DFT results

At the r2SCAN + spin-orbit coupling level, W2Bi3SbO12 (P1) shows a Seebeck coefficient along the maximum-conductivity direction at zero doping and T = 900 K of -1098 μV/K, a zero-doping Seebeck coefficient at 900 K in the second most conductive principal direction of -662 μV/K and an intrinsic thermopower along the third most conductive direction at 900 K of 177 μV/K.
At the HSE06 + spin-orbit coupling level, α-GeSe shows an undoped a-axis Seebeck coefficient at 600 K of -807 μV/K, an intrinsic S_bb(600 K) of -297 μV/K and a S_c (undoped, 600 K) of -449 μV/K.